With DFT (r2SCAN), we obtain for an O atom (bonded to 3 In and 1 Zn; 3.17 Å from the defect) at interstitial H (charge -1; as a hydroxyl; nearest metals Zn at 2.2 Å, Ga at 2.2 Å, Ga at 2.6 Å, Zn at 2.8 Å and In at 3.1 Å) in InGaZnO4 in the amorphous state (remark: such values missed their lab check; a learned potential made the glass; metals trap two of the electrons, and in HSE06 such forms are almost never as stable as charge +1; includes a lasting rearrangement of the glass; the sign means little, as η is near 1) a ¹⁷O QCC (C_Q) of 3.98 MHz and an electric field gradient asymmetry parameter of 0.91.